First-principles data

We ran r²SCAN on MgScN (P4/nmm) and found that its formation energy per atom is -0.59 eV per atom.

When V₂FeIr (Cmcm) (without spin polarization) is calculated with r²SCAN, the formation energy per atom is -0.18 eV per atom.

When Hf₃CdB₄ (P6̄m2) is calculated with r²SCAN, the formation energy per atom is -0.80 eV per atom.

We ran r²SCAN on Fe₂CoNi (Fm3̄m) and found that its formation energy per atom is -0.08 eV per atom.

In the lab, Ta2Si (I4/mcm) shows a formation enthalpy of -30.7 kcal/mol, or -0.444 eV/atom (298 K). We ran r²SCAN on ditantalum silicide (I4/mcm) and found that its formation energy per atom is -0.61 eV per atom.

When CrFeNi₂ (P4/mmm) is calculated with r²SCAN, the formation energy per atom is -0.01 eV per atom.

When pseudowollastonite-type barium metagermanate (C2/c) is calculated with r²SCAN, the formation energy per atom is -2.50 eV per atom.

When ZrSbAs (P4/nmm) is calculated with r2SCAN+rVV10, the formation energy per atom is -0.81 eV per atom.